Computed values

Within RPBE//rev-vdW-DF2, MoBr3 (space group P63/mcm) (remark: not checked against measurements; has imaginary modes; open d shells are described poorly without a U) is found to have an energy of formation (from solid Mo and Br₂ gas) of -0.6 eV per atom. The reaction C3H9OSi* + H* → C3H10OSi at a full inhibitor layer of hexamethyldisilazane (bound by SiMe3(NHSiMe3) + H* → SiC3H9* + SiC3H11N; 2.8 per nm²) on amorphous SiO2 with 4.1 OH per nm² (1.45 nm² cell) was studied in transition-state theory on optB88-vdW//r2SCAN+rVV10 (remark: r2SCAN+rVV10 missed its lab check on layers' densities and losses; one patch of a glass that a learned potential made; the slab has a lower form; with estimated vibrations), where its Arrhenius activation energy of desorption of the gaseous product (250 °C) equals 0.73 eV and its log10 of the rate constant of desorption of the gaseous product in s⁻¹ (250 °C) equals 10.4. Within ωB97M(2)//PBE0-D3(BJ), the gas-phase reaction ZrCl4(thf) → ZrCl4 + THF (thf: tetrahydrofuran) (remark: not checked against measurements) is found to have a bond dissociation enthalpy at 298 K of 92.7 kJ/mol. Within r2SCAN+rVV10, barium-doped ZrO2, monoclinic P21/c polymorph, 3.12% cation-site substitution, 1.56% of O sites vacant as compensation (zero stress, one Zr31BaO63 special quasirandom structure (SQS)) is found to have an effective coordination number of Ba of 5.8, a mean bond length of Ba of 2.553 Å, an effective coordination number of Zr of 6.6, a mean bond length of Zr of 2.140 Å, an effective coordination number of O of 3.4 and a mean bond length of O of 2.142 Å. Within optB88-vdW//rev-vdW-DF2, CH2CNHCH2 adsorbed on Ni(111) (remark: the same calculation in rev-vdW-DF2 missed its lab check) is found to have a formation energy (against CH4(g), NH3(g) and H2(g)) of 3.21 eV. Within ωB97M-V/C-PCM//B3LYP-D4, Sn–O bond cleavage in Sn(OH)3-OSn(OH)3 (a cluster model of SnO2) by F⁻ in aqueous solution (extra explicit waters: 4, etchant: 1 M, path: new group binds to the metal first) (remark: this method missed its lab check; the change with temperature is unreliable; the metal has fewer neighbors than in many solids, so may react far more easily than its film; the metal may hold too few waters; ωB97M-V's barriers on metals are below measured ones; forms with a further bridge, which can be much lower, were left out) is found to have a log10 of the Eyring rate per bond in s⁻¹ (80 °C, 1 mol/L of etchant) of 5.3. A surface Ru atom (bonded to 9 Ru, and to O of the adsorbate; level with the adsorbate-free surface's top heavy atom) beside reacted HCOOH (split into CHO2 (on Ru) and H (on Ru)) on uncovered (0001) face of ruthenium (coverage = 0.99/nm2) was studied in r2SCAN+rVV10 (remark: other products may be lower), where its shortest bond length Ru-Ru equals 2.59 Å, its longest bond length Ru-Ru equals 2.76 Å and its bond length Ru-O (to the adsorbate) equals 2.16 Å. a shorted capacitor of wurtzite AlN (0001) between Al(111) electrodes (8 cation planes thick, fcc Al strained to fit the film, abrupt single-domain model) was studied in PBEsol with a finer k-mesh on r2SCAN+rVV10 geometries (remark: the same calculation in r2SCAN+rVV10 missed its lab check; an electrode reconstructed; includes any change in the interface's bonding), where its change in the electron barrier on polarization switching (pointing away from the electrode minus toward it) equals -0.09 eV. The reaction Si3H8(g) → SiH(SiH3)2* + H* (dissociative adsorption) at neighbouring atoms of two dimers in one row (bare Ge and bare Ge) on clean Si(001)-2×1 (2.36 nm² cell) was studied in rev-vdW-DF2//r2SCAN+rVV10 (remark: not checked against measurements; a state with two lone dangling bonds may have a lower, spin-polarized form), where its reaction energy (from the separated reactants to the product) equals -1.47 eV. Within LAK ΔSCF on r2SCAN geometries, an In atom (neighbours O at 2.08, 2.15, 2.18, 2.27 and 2.34 Å; H at 1.88 Å; nearest metal Ga at 2.97 Å; 1.88 Å from the defect) at interstitial H (charge -1; as H on metal; nearest metals In at 1.9 Å, In at 2.1 Å, In at 2.8 Å, In at 2.8 Å and Zn at 2.9 Å) in low-density amorphous InGaZnO4 (4.75 g/cm³) (remark: not checked against measurements; a learned potential made the glass; the structure isn't a minimum in HSE06; usually not the lowest form at this charge; without the cell's charged background, about 0.2 eV higher per unit of positive charge) is found to have a core-level In 3d binding-energy shift (relative to its element's mean in the defect-free film) of 0.05 eV. Within ωB97X-D3(BJ), gaseous Ru(allyl)Br(CO)2⁺ (doublet, cation of: (allyl)bromodicarbonylruthenium) is found to have a Hirshfeld spin population on the allyl ligand of 0.10, a Hirshfeld spin population on the Br atom of 0.38, a lowest Hirshfeld spin population on one carbonyl ligand of -0.01 and a highest Hirshfeld spin population on one carbonyl ligand of 0.05. Within ωB97M-V//ωB97X-D3(BJ), gaseous MoF2Cl2⁺ (cation of: dichlorodifluoromolybdenum) is found to have a ground-state spin multiplicity of 2. gaseous HfCl(NMe2)3 (name: chlorotris(dimethylamido)hafnium) was studied in ωB97M-V//ωB97X-D3(BJ), where its change in the cation's energy on relaxing from the neutral's geometry equals -0.71 eV. the gas-phase dissociation GeMe(NH2)⁺ → Ge(NH2) + CH3⁺ was studied in ωB97M-V//ωB97X-D3(BJ) (remark: not checked against measurements), where its dissociation energy at 0 K equals 4.32 eV. cyclo[CCCCHCHCH] adsorbed on Ir(111) was studied in r2SCAN+rVV10//rev-vdW-DF2 (remark: the same calculation in rev-vdW-DF2 missed its lab check), where its formation energy (against CH4(g) and H2(g)) equals 7.83 eV. BaAg2As2 (space group I4/mmm) (r2SCAN structure) was studied in r2SCAN + spin-orbit coupling, where its ballistic conductance per area (across the (001) plane) equals 0.245 ×10¹⁵ S/m², its ballistic conductance per area (across the (100) plane) equals 0.159 ×10¹⁵ S/m², its ballistic conductance per area (across the (110) plane) equals 0.169 ×10¹⁵ S/m², its ballistic conductance per area (across the (101) plane) equals 0.170 ×10¹⁵ S/m² and its ballistic conductance per area (across the (111) plane) equals 0.173 ×10¹⁵ S/m². Within DD-r2SCAN, interstitial B in monoclinic HfO2 (space group P21/c) (net spin 1 μB at charge 0 and 0 μB at charge -1) (remark: one charge is never the lowest (negative U)) is found to have a transition level above valence band (0/-1) of 5.28 eV and a transition level below conduction band (0/-1) of 1.30 eV. the gas-phase dissociative ionization e⁻ + MeSO3H → SO2(OH)⁺ + CH3 + 2 e⁻ (parent molecule: methanesulfonic acid) was studied in B2GP-PLYP-D3(BJ)//ωB97X-D3(BJ) (remark: not checked against measurements), where its thermochemical threshold energy at 0 K equals 12.74 eV. Within DFT-r2SCAN, diffusion of interstitial tungsten in m-zirconium oxide (path: the lowest for long-range travel along one line, charge +2) (remark: a rival form or path lies close; not checked against measurements) is found to have a migration volume (positive if pressure raises the barrier) of 2.8 Å³, a slope of the migration barrier with tensile biaxial strain in the (001) plane of -199 meV/% and a slope of the migration barrier with tensile strain under uniaxial stress along [100] of 7 meV/%. Within DFT-r2SCAN, the 10 non-hydroxyl O atoms (those within 4 Å of the defect) at interstitial H (charge -1; as a hydroxyl; nearest metals Zn at 2.4 Å, In at 2.5 Å, In at 2.6 Å, In at 2.9 Å and In at 3.1 Å) in amorphous In-Ga-Zn oxide (In:Ga:Zn = 5:1:3) (remark: not checked against measurements; a learned potential made the glass; it may ionize in a larger cell; metals trap two of the electrons, and in HSE06 such forms are almost never as stable as charge +1; includes a lasting rearrangement of the glass; without the cell's charged background, about 0.2 eV higher per unit of positive charge) is found to have a mean initial-state O 1s binding-energy shift (relative to the same atoms without the defect) of -0.01 eV. TiBr4 on Si(100)(2×1) with a single OH and a single H on each dimer, the OH groups aligned on one side of the row (molecular adsorption, coverage 0.85 nm⁻²) was studied in ωB97M-V//r2SCAN+rVV10 (remark: not checked against measurements), where its adsorption energy (negative if bound) equals -0.99 eV. Within optB88-vdW//rev-vdW-DF2, the ring-opening step cyclo[C(O)CCHCHCCHCHCH2]* -> CCHCHCCHCHCH2CO* on the Rh(211) surface (remark: the same calculation in rev-vdW-DF2 missed its lab check) is found to have an activation barrier from the adsorbed reactant of 0.35 eV. Within HSE06 on r2SCAN geometries, an O atom (bonded to 1 In, 2 Ga and 1 Zn; 3.17 Å from the defect) at interstitial H (charge -1; as a hydroxyl; nearest metals Zn at 2.5 Å, Ga at 2.5 Å, Ga at 2.6 Å, Ga at 2.8 Å and Ga at 3.2 Å) in amorphous multicomponent oxide with In, Ga and Zn cations in a mole ratio of 2:3:1 (remark: such values missed their lab check; a learned potential made the glass; metals trap two of the electrons, and in HSE06 such forms are almost never as stable as charge +1) is found to have a quadrupole coupling C_Q of ¹⁷O of -3.76 MHz. Within r2SCAN+rVV10, Co(0001)-supported Ru4 cluster (lowest-energy structure found, unreacted with the surface) (remark: this method missed its lab check; its magnetic state differs between methods) is found to have a binding energy per atom against isolated adatoms (positive if bound) of 0.39 eV, an energy to detach one atom as an isolated adatom of 0.73 eV, an energy per atom relative to the bulk metal of 1.36 eV, a binding energy per atom against free atoms (positive if bound) of 5.31 eV and an energy to split into adsorbed clusters of 2 and 2 atoms of 1.01 eV.